When Ta5Ge3B (space group P63/mcm) is calculated with r²SCAN+rVV10, the mean ε2 of the transitions between bands from 800 to 2500 nm is 44.4, the mean absorption of a small sphere in water from 700 to 1350 nm is 4.6 μm² per μm³ and the mean absorption of a small sphere in water from 400 to 700 nm is 13.3 μm² per μm³.
When W₃ZrN₄ (space group Pm3̄m) is calculated with r²SCAN, the mean ε2 of the transitions between bands from 800 to 2500 nm is 67.2, the mean absorption of a small sphere in water from 700 to 1350 nm is 1.01 μm² per μm³ and the mean absorption of a small sphere in water from 400 to 700 nm is 15.7 μm² per μm³.
When Ti₃ZrN (space group Pm3̄m) is calculated with r²SCAN, the mean ε2 of the transitions between bands from 800 to 2500 nm is 36.0, the mean absorption of a small sphere in water from 700 to 1350 nm is 5.22 μm² per μm³ and the mean absorption of a small sphere in water from 400 to 700 nm is 12.1 μm² per μm³.
When Al₆Cu₆Hf (space group Immm) is calculated with r²SCAN, the mean ε2 of the transitions between bands from 800 to 2500 nm is 35.1, the mean absorption of a small sphere in water from 700 to 1350 nm is 4.9 μm² per μm³ and the mean absorption of a small sphere in water from 400 to 700 nm is 13.7 μm² per μm³.
When Ga₃Fe₁₃ (space group Amm2) is calculated with r²SCAN, the mean ε2 of the transitions between bands from 800 to 2500 nm is 40.5, the mean absorption of a small sphere in water from 700 to 1350 nm is 5.2 μm² per μm³ and the mean absorption of a small sphere in water from 400 to 700 nm is 16.7 μm² per μm³.
We ran r²SCAN on D022-Ga₃Ti and found that its mean ε2 of the transitions between bands from 800 to 2500 nm is 16.5, its mean absorption of a small sphere in water from 700 to 1350 nm is 4.5 μm² per μm³ and its mean absorption of a small sphere in water from 400 to 700 nm is 7.4 μm² per μm³.
When Cu₄Sc₃Ge₄ (space group Immm) is calculated with r²SCAN, the mean ε2 of the transitions between bands from 800 to 2500 nm is 20.6, the mean absorption of a small sphere in water from 700 to 1350 nm is 4.9 μm² per μm³ and the mean absorption of a small sphere in water from 400 to 700 nm is 11.3 μm² per μm³.
When Al₂Pt₅Y (space group I4/mmm) is calculated with r²SCAN, the mean ε2 of the transitions between bands from 800 to 2500 nm is 25.3, the mean absorption of a small sphere in water from 700 to 1350 nm is 4.6 μm² per μm³ and the mean absorption of a small sphere in water from 400 to 700 nm is 11.2 μm² per μm³.
We ran r²SCAN on Ga₉Ir₃Sr₂ (space group C2/c) and found that its mean ε2 of the transitions between bands from 800 to 2500 nm is 29.1, its mean absorption of a small sphere in water from 700 to 1350 nm is 5.4 μm² per μm³ and its mean absorption of a small sphere in water from 400 to 700 nm is 11.6 μm² per μm³.
When Pd₃Te₄ (space group C2/m) is calculated with r²SCAN, the mean ε2 of the transitions between bands from 800 to 2500 nm is 57.8, the mean absorption of a small sphere in water from 700 to 1350 nm is 3.3 μm² per μm³ and the mean absorption of a small sphere in water from 400 to 700 nm is 23.8 μm² per μm³.
We ran r²SCAN on Zr₄CN₃ (space group R3̄m) and found that its mean ε2 of the transitions between bands from 800 to 2500 nm is 15.8, its mean absorption of a small sphere in water from 700 to 1350 nm is 1.47 μm² per μm³ and its mean absorption of a small sphere in water from 400 to 700 nm is 46.2 μm² per μm³.
We ran r²SCAN on Sc2Sn5 (space group Pmmn) and found that its mean ε2 of the transitions between bands from 800 to 2500 nm is 54.5, its mean absorption of a small sphere in water from 700 to 1350 nm is 3.6 μm² per μm³ and its mean absorption of a small sphere in water from 400 to 700 nm is 12.6 μm² per μm³.
When Pd₃Te₂ (space group Cmcm) is calculated with r²SCAN, the mean ε2 of the transitions between bands from 800 to 2500 nm is 38.3, the mean absorption of a small sphere in water from 700 to 1350 nm is 4.2 μm² per μm³ and the mean absorption of a small sphere in water from 400 to 700 nm is 25.5 μm² per μm³.
When Pm2Au5 (space group Ibam) is calculated with r²SCAN, the mean ε2 of the transitions between bands from 800 to 2500 nm is 46.9, the mean absorption of a small sphere in water from 700 to 1350 nm is 4.8 μm² per μm³ and the mean absorption of a small sphere in water from 400 to 700 nm is 22.9 μm² per μm³.
We ran r²SCAN on PdRh₃La₆ (space group P2₁/m) and found that its mean ε2 of the transitions between bands from 800 to 2500 nm is 36.6, its mean absorption of a small sphere in water from 700 to 1350 nm is 6.6 μm² per μm³ and its mean absorption of a small sphere in water from 400 to 700 nm is 15.5 μm² per μm³.
We ran r²SCAN on ditantalum silicide (space group I4/mcm) and found that its mean ε2 of the transitions between bands from 800 to 2500 nm is 31.8, its mean absorption of a small sphere in water from 700 to 1350 nm is 5.3 μm² per μm³ and its mean absorption of a small sphere in water from 400 to 700 nm is 10.9 μm² per μm³.